compound  symmetry  method  remark  result
As2NiTa  Pnma  r2SCAN  -  shear elastic modulus 84 GPa; E 216 GPa
LaNdWO6  I41cd  r2SCAN  -  shear elastic modulus 48 GPa; E 126 GPa
Li29Mg6Ni4  I4/mmm  r2SCAN  the magnetic order is undecided  magnetic moment per atom 0.02 μB/atom
elpasolite AlCs2F6K  -  r2SCAN  -  volume 17.4 Å^3/atom